crystal & symmetry & system & method & remark & formation energy [eV] \\
\hline
rock-salt SnTe & Fm-3m & neutral Te vacancy, 32-atom cell, Te-rich & DFT-PBE & - & 1.86 \\
monoclinic GaAl$_{3}$N$_{4}$ & No. 8 & neutral Ga vacancy (VGa), biaxial ε$_{∥}$ = -2.25% in (001) (parent hex. {10-11}), 32 atoms per cell, pure-element chemical potentials & SevenNet-0 (machine-learned potential) & - & 6.32 \\
hexagonal TaNbN$_{2}$ & No. 187 & neutral Ta vacancy (VTa), 36-atom simulation cell, with respect to the elemental phases & DFT (LDA) & - & 3.86 \\
rhombohedral Ag$_{4}$Bi$_{4}$Se$_{7}$S & No. 160 & neutral Ag vacancy (VAg) (next to 1 S and 5 Se), 32-atom simulation cell, with respect to the elemental phases & PET-MAD-S 1.6 (machine-learned potential) & - & 0.02 \\
Hf2ZrS4Te2 & - & neutral Hf vacancy in a sheet, 36-atom cell, from the pure elements & DFT-PBEsol & - & 5.85 \\
trigonal CdHgZnTe$_{3}$ & No. 156 & neutral Hg vacancy (VHg), 24-atom simulation cell, with respect to the elemental phases & MACE-MPA-0 (machine-learned potential) & - & 0.68 \\
rhombohedral Cs$_{3}$RbBr$_{2}$I$_{2}$ & No. 166 & neutral Br vacancy (VBr), 32-atom simulation cell, with respect to the elemental phases & DFT (LDA) & - & 5.24 \\
InSbSe$_{3}$ & - & neutral Sb-on-Se antisite (SbSe) (next to 3 In and 3 Sb) in a sheet, 35-atom simulation cell, with respect to the elemental phases & SevenNet-0 (machine-learned potential) & - & 0.84 \\
hexagonal NbMoN$_{2}$ & No. 187 & neutral Mo-on-Nb antisite (MoNb), 36-atom simulation cell, with respect to the elemental phases & DFT-PBEsol & - & 1.43 \\
rhombohedral ZnAl$_{3}$C$_{3}$ & No. 160 & neutral Zn vacancy (VZn), 28-atom simulation cell, with respect to the elemental phases & PET-OMAD-S (machine-learned potential) & - & 2.93 \\
SnGe3Si2N8 & Pm & neutral Ge vacancy (site 2 of 3), 28-atom cell, from the pure elements & PET-OMat-S (machine-learned potential) & - & 8.30 \\
trigonal In$_{6}$PAs$_{3}$Sb$_{2}$ & No. 156 & neutral interstitial As (As$_\text{i}$), 36-atom simulation cell, with respect to the elemental phases & MACE-MPA-0 (machine-learned potential) & - & 0.27 \\
NbSiC2 & P63mc & neutral C-on-Si antisite, 32-atom cell, from the pure elements & DFT (LDA) & - & 4.05 \\
rhombohedral Al$_{2}$S$_{3}$ & No. 167 & neutral Al vacancy (VAl), supercell size: 40 atoms, chemical potential limit: S-rich & r²SCAN+D4 & - & 3.46 \\
orthorhombic ZrPtSi & No. 62 & neutral Pt vacancy (VPt), 24-atom simulation cell, with respect to the elemental phases & DFT-PBE & - & 3.04 \\
rhombohedral GaAlO$_{3}$ & No. 148 & neutral Al-on-Ga antisite (AlGa), 40-atom simulation cell, with respect to the elemental phases & DFT (LDA) & doubtful: it includes the strain energy of another functional's geometry & -3.00 \\
monoclinic TiAl$_{3}$ & No. 12 & neutral Ti vacancy (VTi), supercell size: 24 atoms, chemical potential limit: Ti-rich & DFT-PBE & doubtful: it includes the strain energy of another functional's geometry & 2.02 \\
Cd4SSeTe2 & P3m1 & point defect V_Cd⁰ (next to 4 Te), 32-atom supercell, elemental reference states & PBE+D3(BJ) & doubtful: it includes the strain energy of another functional's geometry & 2.32 \\
anti-CdI2-type CTa$_{2}$ & - & neutral Ta vacancy (VTa), supercell size: 27 atoms, chemical potential limit: C-rich & DFT-r2SCAN & doubtful: it includes the strain energy of another functional's geometry & 4.38 \\
GeSi2 & P3m1 & neutral Si-on-Ge antisite (site 2 of 4), 36-atom cell, Si-rich & DFT-PBE & doubtful: it includes the strain energy of another functional's geometry & -0.01 \\
rhombohedral Li$_{2}$TaNbO$_{6}$ & No. 146 & neutral Nb-on-Ta antisite (NbTa), 40-atom simulation cell, with respect to the elemental phases & DFT-PBE & doubtful: it includes the strain energy of another functional's geometry & 0.72 \\
trigonal HfSiC$_{2}$ & No. 156 & neutral Si vacancy (VSi) (site 2 of 3), 36-atom simulation cell, with respect to the elemental phases & PET-OMat-S (machine-learned potential) & - & 6.12 \\
CdZnAl4O8 & Cm & neutral O vacancy (site 2 of 8), 28-atom cell, from the pure elements & DFT (LDA) & doubtful: it includes the strain energy of another functional's geometry & 6.62 \\
monoclinic SnGeS$_{3}$Se & No. 12 & neutral Cu at an interstitial site (Cu$_\text{i}$), 24-atom simulation cell, with respect to the elemental phases & PBE+D3(BJ) & doubtful: it includes the strain energy of another functional's geometry & -0.36 \\
orthorhombic TaMo$_{3}$S$_{8}$ & No. 25 & neutral O at an interstitial site (O$_\text{i}$), 24-atom simulation cell, with respect to the elemental phases & r²SCAN+rVV10 & - & -0.14 \\
monoclinic GeSi$_{5}$N$_{8}$ & No. 6 & neutral interstitial N (N$_\text{i}$), 28-atom simulation cell, with respect to the elemental phases & DFT-PBE & - & 5.18 \\
hexagonal FeGe & - & neutral Ge vacancy (VGe) (site 1 of 2), supercell size: 36 atoms, chemical potential limit: Ge-rich & SCAN & doubtful: it includes the strain energy of another functional's geometry & 2.07 \\
orthorhombic Au$_{2}$PbP$_{2}$ & No. 63 & neutral Pb vacancy (VPb), 30-atom simulation cell, with respect to the elemental phases & PET-OMat-S (machine-learned potential) & - & 0.27 \\
cubic Ag$_{3}$Zn & No. 221 & neutral Zn vacancy (VZn), supercell size: 32 atoms, chemical potential limit: Ag-rich & MACE-MPA-0 (machine-learned potential) & - & 0.71 \\
ReMo3S8 & Pmm2 & point defect V_S^{0} (site 3 of 4), 24-atom supercell, elemental reference states & rev-vdW-DF2 & - & 3.33 \\
cubic RuGe & No. 221 & neutral Ge-on-Ru antisite (GeRu), supercell size: 32 atoms, chemical potential limit: Ru-rich & DFT-PBEsol & doubtful & 3.60 \\
trigonal SnHfNb$_{2}$S$_{8}$ & No. 156 & neutral S vacancy (VS) (site 8 of 8), 48-atom simulation cell, with respect to the elemental phases & r²SCAN+D3(BJ) & - & 2.08 \\